Calculated properties

| compound | system | functional | remark | theoretical gap between the filled and empty levels at Γ (in a periodic sheet of 72 atoms) [eV] |
|---|---|---|---|---|
| single O2 molecule on suspended single-layer h-BN containing a one-ring, six-atom vacancy with 6 singly H-terminated edge atoms | dissociated and chemisorbed | HSE06-D3(BJ) on r2SCAN+rVV10 geometries | bonds of the sheet break open; the molecule pulls one of the sheet's atoms from its place; one such state, which may not be the lowest | 5.56 |